{"formula": "ZrMo2Se8", "sg": "P-3m1", "xc": "DFT (LDA)", "remark": "doubtful: the gap is so narrow that the bands may be inverted", "conduction-band effective mass [m₀]": 0.76}
{"formula": "Ni5Au", "sg": "P4/mmm", "xc": "revTPSS", "net magnetic moment μ [μB/atom]": 0.49}
{"formula": "tetragonal Fe4LaCaSi4", "sg": "P4/mmm", "xc": "DFT-HSE06", "remark": "without LO-TO splitting", "maximum zone-center phonon frequency (no LO-TO splitting) [1/cm]": 451}
{"formula": "Cs2TaCl6", "sg": "P-3m1", "xc": "DFT-PBEsol", "electronic density of states near the Fermi level (within about 0.2 eV) [states/eV per atom]": 1.100}
{"formula": "GaAl4N2P3", "sg": "I-4m2", "case": "+1% uniaxial strain along [001]", "xc": "DFT-HSE06", "calculated band-gap energy [eV]": 0.54}
{"formula": "tetragonal FeMnGe2", "sg": "P4/mmm", "xc": "DFT-PBEsol", "electronic density of states near the Fermi level (within about 0.2 eV) [states/eV per atom]": 0.717, "mean magnitude of the group velocity on the Fermi surface [10⁵ m/s]": 3.122, "spin polarization P close to the Fermi level [%]": -41.33, "largest single-site spin moment (m_max) [μ_B]": 0.774}
{"formula": "Sc4RuCu2Zn", "sg": "R-3m", "xc": "DFT-PBEsol", "lowest zone-centre optic mode frequency (negative when imaginary) [1/cm]": 92.00}
{"formula": "orthorhombic ordered MgTe0.2Se0.8", "sg": "Immm", "case": "+2% biaxial strain in the (100) plane", "xc": "DFT-HSE06", "maximum distance from Se to its first-shell neighbors [Å]": 2.843, "perpendicular strain ε_⊥ along the (100) normal [%]": -1.025}
{"formula": "monoclinic GaPO4", "sg": "C2/m", "xc": "DFT-r2SCAN", "ρ [g cm⁻³]": 4.093, "mean distance to the closest neighbouring atom [Å]": 1.642, "lattice constant a [Å]": 10.51, "b [Å]": 3.504, "length of lattice vector c [Å]": 7.450, "β (conventional cell) [degrees]": 103.1, "measured": "GaPO4 (P3121): density 3.57 g/cm³"}
{"formula": "monoclinic C6H9TlF3NO", "sg": "P21/c", "xc": "optPBE-vdW", "average volume per atom [Å^3/atom]": 10.2}
{"formula": "hexagonal Al2InC", "sg": "P63/mmc", "case": "at 6 GPa", "xc": "DFT-PBEsol", "average volume per atom [Å^3/atom]": 14.0}
{"formula": "H2MnO2", "sg": "C2/m", "xc": "LDA+U", "largest single-site spin moment (m_max) [μ_B]": 4.501, "measured": "H2MnO2 (trigonal, P-3m1): ordered moment 4.9 μB (for Mn, 4.2 K)"}